Calculated properties

When a Sn atom (in C4H12N2Sn; bonded to 2 N, and to O of the surface) of the adsorbed product of the step O-Sn(NMe2)3* + H → O-Sn(NMe2)2* + HNMe2 (earlier: Sn(NMe2)4 binds at O-H and loses NMe2 as HNMe2) on α-cristobalite SiO2 (101) with silanol number α_OH = 4.9 nm⁻² (single silanols) (adsorbate coverage of 0.61 per nm²) is calculated with r²SCAN ΔSCF on r²SCAN+rVV10 geometries (remark: not checked against measurements; the product may have lower forms), the core-level Sn 3d5/2 binding-energy shift (relative to Sn bonded to 4 N in gaseous Sn(NMe2)4) is 0.45 eV, the initial-state part of the Sn 3d5/2 shift (relative to Sn bonded to 4 N in gaseous Sn(NMe2)4) is 1.03 eV and the final-state (screening) part of the Sn 3d5/2 shift (relative to Sn bonded to 4 N in gaseous Sn(NMe2)4) is -0.58 eV.

We ran r²SCAN ΔSCF on r²SCAN+rVV10 geometries on a Sn atom (bonded to 4 N) of intact adsorbed Sn(NMe2)4 on clean Si(100)-p(2×2) with buckled dimers (adsorbate coverage of 0.85 per nm²) (remark: not checked against measurements; at best metastable, as a reacted form is lower; less sure, as electrons probably drifted into a level that the hole pulls down) and found that its core-level Sn 3d5/2 binding-energy shift (relative to Sn bonded to 4 N in gaseous Sn(NMe2)4) is 0.01 eV and its final-state (screening) part of the Sn 3d5/2 shift (relative to Sn bonded to 4 N in gaseous Sn(NMe2)4) is -1.90 eV.

We ran r²SCAN ΔSCF on r²SCAN+rVV10 geometries on a Sn atom (bonded to 4 N, and to 2 O of the surface) of intact adsorbed Sn(NMe2)4 on Mo(110)-(2×1) with 0.5 ML of O in threefold hollow sites (adsorbate coverage of 0.89 per nm²) (remark: not checked against measurements) and found that its core-level Sn 3d5/2 binding-energy shift (relative to Sn bonded to 4 N in gaseous Sn(NMe2)4, after adding the adsorbate-free surface's work function) is -0.19 eV, its initial-state part of the Sn 3d5/2 shift (relative to Sn bonded to 4 N in gaseous Sn(NMe2)4, after adding the adsorbate-free surface's work function) is 1.67 eV and its final-state (screening) part of the Sn 3d5/2 shift (relative to Sn bonded to 4 N in gaseous Sn(NMe2)4, after adding the adsorbate-free surface's work function) is -1.86 eV.

When a Sn atom (in C6H18N3Sn; bonded to 3 N, and to 3 O of the surface) of the adsorbed product of the step O-H* + Sn(NMe2)4 → O-Sn(NMe2)3* + HNMe2 on hydroxylated m-HfO2(001) at a bridging OH coverage of 7.6 nm⁻² (adsorbate coverage of 0.95 per nm²) is calculated with PBEsol ΔSCF on r²SCAN+rVV10 geometries (remark: not checked against measurements; the product may have lower forms), the core-level Sn 3d5/2 binding-energy shift (relative to Sn bonded to 4 N in gaseous Sn(NMe2)4) is -0.47 eV.